{"compound": "HfNH", "space_group": "F-43m", "system": "(110) surface, 5.2 Å film", "method": "sX-LDA", "calculated Eg^dir [eV]": 1.730}